Simulation summary

- Ca₂Zn₃In in Cm: r2SCAN meta-GGA bulk modulus B 49 GPa
- V₂Fe₂Au in P4/mbm: r2SCAN meta-GGA mean interband ε″ (800–2500 nm) 52
- Ca₂IrZn₇ in P4̄m2: r2SCAN meta-GGA average volume per atom 18.0 Å^3/atom
- Ga(NH₃)₂Cl₃ in C2/m: r2SCAN+rVV10 average volume per atom 12.3 Å^3/atom